{"formula": "Ag2Au8V", "sg": "P-1, no. 2", "xc": "r2SCAN", "DOS at E_F with SOC [per eV per atom]": 0.35}
{"formula": "HfMgPt2Sb2", "sg": "I-42d, no. 122", "xc": "r2SCAN", "DOS at E_F with SOC [per eV per atom]": 0.002}
{"formula": "Bi3In4Sn4", "sg": "P-1, no. 2", "xc": "r²SCAN+rVV10", "DOS at E_F with SOC [per eV per atom]": 0.47}
{"formula": "FeNiPt4", "sg": "Cmmm, no. 65", "xc": "r2SCAN", "DOS at E_F with SOC [per eV per atom]": 0.58, "E_coh (SOC) [eV/atom]": 5.20}